| crystal | theory | result |
|---|---|---|
| single Pb migration step along the Si⁰–Ge–O linkage (substitutional Ge at the Si³⁺ position) at the interface of SiO2 with (001) silicon, under an applied strain of +2.5% (structural model A, entry 1, 2.39 Å Si–Si bond, 118° Si–O–Si angle) | PET-MAD (a learned potential) | formation energy with respect to the atom in crystalline silicon 2.42 eV; reaction energy of the hop -1.10 eV |
| P substituting for Si in plane 5 (site 1, 4 Si neighbors) at the a-Ti0.33Si0.67/Si interface, sample 1 | r²SCAN | dopant-induced volume change -0.693 Å3; residual energy (dopant removed) 0.0010 eV; unrecovered volume change after removing the dopant (magnitude) 0.21 Å3 |